| formula | case | functional | remark | result |
|---|---|---|---|---|
| (2×1) phase of H-covered Si(001) | band of the scissor of GeH2 bonded to two Si (2 modes per cell) at the reacting site before the step H* + H* → H2(g) (with one atom from each of two neighbouring top atoms that aren't dimerised (GeH-H and GeH-H); each site atom also has an outer H), lateral cell size 2.4 nm² | r2SCAN+rVV10 | - | harmonic wavenumber (intensity-weighted mean) 847 cm-1; harmonic wavenumber with D in place of H 603 cm-1 |
| α-cristobalite SiO₂(101) slab bearing 4.9 single silanols (≡Si-OH) per square nanometer of surface | band of the bend of CH bonded to two C and Hf (mixed with the C-C stretch of CH bonded to two C and Hf; the highest in wavenumber of 6 such; 2 modes per cell) at the reacting site after the step O-H* + HfCp(NMe2)3 → O-Hf(C5H5)(NMe2)2* + HNMe2, lateral cell size 1.6 nm² | GGA-PBEsol | such values missed their lab check in r2SCAN+rVV10; the product may have lower forms | harmonic wavenumber (intensity-weighted mean) 1428 cm-1 |